compound; space group; theory; remark; result
HfO2; P42/nmc; rev-vdW-DF2; doubtful; hole eff. mass (directional harmonic avg.) 1.190 m0
CdSnCuO₃; #25; DFT (r2SCAN); -; "theoretical density 5.359 g cm⁻³; average nearest-neighbor distance 1.985 Å; lattice parameter a 3.916 Å; cell length b 10.90 Å; unit cell dimension c 4.975 Å; average of the 4 shortest interatomic distances from the Cu site 1.927 Å"